Calculated properties

| crystal | case | method | remark | result |
|---|---|---|---|---|
| NH₂/NH-terminated amorphous Si₃N₄ (4.3 NH₂/nm², 4.3 NH/nm²) | reaction [C5H9O2]* + Hf(NMe2)4 → NMe2* + [C5H9O2]Hf(NMe2)3 (Hf(NMe2)4 = tetrakis(dimethylamido)hafnium) at a full inhibitor layer of pivalic acid (bound by tBuCOOH + NH2* → C5H9O2* + NH3; 3.4 per nm²), 1.16 nm² cell, gas at 10 Pa | transition-state theory on optB88-vdW//r2SCAN+rVV10 | not checked against measurements; from a constrained structure, not a true saddle; its edge-sharing tetrahedra may be unusually reactive; one patch of a glass that a learned potential made; other bonds change too; the slab has a lower form; with estimated vibrations | Arrhenius activation energy of the reaction from the adsorbed state at 250 °C 5.70 eV; log10 of the surface reaction rate constant relative to the adsorbed state, k in s⁻¹, T = 250 °C -46.4; log10 of the reaction probability per surface collision at 250 °C -58.0 |
| a-SiO₂ (4.1 OH/nm²) | reaction [C4H10O3P]* + Mo(CO)6 → [C4H10O3P]Mo(CO)5* + CO at a full inhibitor layer of butylphosphonic acid (bound by BuPO3H2 + OH* → PC4H10O3* + H2O; 3.4 per nm²), 1.45 nm² cell, gas at 10 Pa | transition-state theory on HSE06-D3(BJ)//r2SCAN+rVV10 | not checked against measurements; an unconfirmed saddle; one patch of a glass that a learned potential made; the slab has a lower form; with estimated vibrations | Arrhenius activation energy of the reaction from the adsorbed state at 250 °C 1.39 eV; log10 of the surface reaction rate constant relative to the adsorbed state, k in s⁻¹, T = 250 °C -0.4; log kb (base 10, backward reaction, s⁻¹) at 250 °C 11.0; log10 of the reaction probability per surface collision at 250 °C -11.0 |
| a-HfO₂ (6.7 OH/nm²) | reaction AsH3 → AsH2* + H* (with the H going to the surface's O), 1.19 nm² cell, gas at 10 Pa | transition-state theory on rev-vdW-DF2//r2SCAN+rVV10 | this method missed its lab check on sticking probabilities; one patch of a glass that a learned potential made; other bonds change too | Arrhenius activation energy of the reaction from the adsorbed state at 250 °C 0.72 eV; log10 of the surface reaction rate constant relative to the adsorbed state, k in s⁻¹, T = 250 °C 4.8; log kb (base 10, backward reaction, s⁻¹) at 250 °C 13.0; lg(rf / s⁻¹) per site, reverse reaction excluded, T = 250 °C -2.5 |
| a-Al₂O₃ (7.2 OH/nm²) | reaction O-H* + EtI → O-C2H5* + HI (EtI = iodoethane), 1.11 nm² cell, gas at 10 Pa | transition-state theory on rev-vdW-DF2//r2SCAN+rVV10 | this method missed its lab check on sticking probabilities; one patch of a glass that a learned potential made; other bonds change too; the slab has a lower form | Arrhenius activation energy of the reaction from the adsorbed state at 250 °C 0.72 eV; log10 of the surface reaction rate constant relative to the adsorbed state, k in s⁻¹, T = 250 °C 5.0; log kb (base 10, backward reaction, s⁻¹) at 250 °C 12.1; log10 of the reaction probability per surface collision at 250 °C -6.7 |
| clean Ru(0001) surface | reaction HfCp(NMe2)3 → C11H22HfN3* + H* (by C-H scission; HfCp(NMe2)3 = (cyclopentadienyl)tris(dimethylamido)hafnium) at a full inhibitor layer of butanethiol (bound by BuSH → C4H9S* + ½ H2; 5.7 per nm²), less one molecule per cell,, 1.57 nm² cell, gas at 10 Pa | transition-state theory on rev-vdW-DF2//r2SCAN+rVV10 | not checked against measurements; a higher saddle may lie on the way; an unconfirmed saddle; with estimated vibrations | Arrhenius activation energy of the reaction from the adsorbed state at 250 °C 2.42 eV; log10 of the surface reaction rate constant relative to the adsorbed state, k in s⁻¹, T = 250 °C -15.0; log10 of the reaction probability per surface collision at 250 °C -29.4 |
| clean W(110) surface | reaction Al(iBu)3 → C12H26Al* + H* (by C-H scission; Al(iBu)3 = triisobutylaluminium), 1.48 nm² cell, gas at 10 Pa | transition-state theory on optB88-vdW//r2SCAN+rVV10 | r2SCAN+rVV10 missed its lab check on sticking probabilities; with estimated vibrations | Arrhenius activation energy of the reaction from the adsorbed state at 250 °C 0.41 eV; log10 of the surface reaction rate constant relative to the adsorbed state, k in s⁻¹, T = 250 °C 9.6; log kb (base 10, backward reaction, s⁻¹) at 250 °C -0.3; log10 of the reaction probability per surface collision at 250 °C 0.0 |